Calculated properties

Calculations on CuIrMg₄Ge₂ (P6̄m2, hexagonal) with HSE06 hybrid DFT yield a density of states N(E) averaged over approximately EF ± 0.2 eV of 0.202 states/eV per atom.

With r²SCAN+D3(BJ), we obtain for ordered Hf₀.₅Ti₀.₅Se₂ (P2/m, monoclinic) (under biaxial strain of -2% in the (100) plane) a calculated electronic band gap of 0.00 eV.